{"formula": "cyclopentadienyl on the Ru(10-11) surface", "case": "surface cell area 0.93 nm²", "xc": "r2SCAN+rVV10//rev-vdW-DF2", "remark": "not checked against measurements; a forced packing, past saturation", "mean formation energy per adsorbate (4.3 per nm², against CH4(g) and H2(g)) [eV]": 4.98}